DFT results

[PBEsol] Hf2CN (space group P4/mmm, No. 123) (remark: without LO-TO splitting): highest phonon wavenumber at q = 0 (without LO–TO splitting) = 558 cm-1
[PBE] Zn3Zr (space group Pm-3m, No. 221): average DOS within approximately ±0.2 eV of the Fermi level = 0.678 states/eV per atom, ⟨v_F⟩ = 4.245 10⁵ m/s, G_VRH = 45.71 GPa, Hill-averaged Young's modulus = 118.3 GPa, C11 = 127.7 GPa, C12 = 79.49 GPa
[PBEsol] ordered Ti2Mg0.5Zn0.5S4 (space group F-43m, No. 216): average DOS within approximately ±0.4 eV of the Fermi level = 0.661 states/eV per atom
[SevenNet-0 (machine-learned potential)] BiSr2ScO6 (space group Imm2, No. 44): mean atomic volume = 14.6 Å³/atom
[PBEsol] In2AsSb (space group Pmn21): density ρ = 5.647 g/cm3, average nearest-neighbor distance = 2.681 Å, a = 4.461 Å, b-axis lattice constant = 8.948 Å, cell parameter along the c axis = 6.281 Å, mean distance between the indium site and the 4 closest atoms = 2.733 Å
[PBEsol] stannite-type SnCdCu2Se4, biaxial ε_∥ = +0.5%, (001) plane: a = 5.831 Å, cell parameter along the c axis = 11.31 Å, density ρ = 5.819 g/cm3, average nearest-neighbor distance = 2.450 Å, minimum first-shell distance around Sn = 2.590 Å, distance from Sn to its farthest first-shell neighbor = 2.590 Å; vs lab value: unstrained SnCdCu2Se4 (tetragonal, I-42m): a = 5.819 Å, density = 5.77 g/cm³ (calculated from lattice parameters, X-ray)
[PBE] ordered CeSn0.5Si0.5O4 (space group I-4m2, No. 119), biaxial ε_∥ = +2%, (110) plane: lowest q = 0 optical phonon frequency ν_opt (minus sign if imaginary) = 70.25 cm-1
[PBEsol] ReMoS4, sheet: average DOS within approximately ±0.2 eV of the Fermi level = 0.494 states/eV per atom